At the r2SCAN level, Cu4MoO5 (P4212) shows a calculated density of 5.50 g/cc, an E_compound − E_competing phases of 39 meV per atom and a cohesive energy per atom of 4.65 eV/atom.
At the r2SCAN+rVV10 level, BiNbSb2Te6 (P3) shows a volume per atom of 31.9 A^3/atom.
According to r2SCAN, Sc2Te3 (Fddd) has a magnetic moment per atom of 0.00 μ_B/atom.
According to r2SCAN, Zr3Ti2Mn3 (P6/mmm) (spin polarisation off) has a theoretical VBM–CBM gap of 0.00 eV.